Crystal  System  Theory  Remark  Internuclear distance of the oxygen-gallium bond [Å]  Internuclear distance of the oxygen-indium bond [Å]  d(O–Zr_ads) [Å]
amorphous InGaZnO4 with 6.9 OH per nm²  surface O atom (bonded to Ga and In, and to Zr of the adsorbate; 0.4 Å below the adsorbate-free surface's top heavy atom) beside reacted Zr(NEtMe)4 (turned into C12H33N4Zr (with H from the slab, on Ga and O)), coverage 0.43 per nm²  r²SCAN+rVV10  one small patch, and a learned potential made the glass; the surface is metastable, as it has a lower form; other products may be lower  1.91  2.06  2.18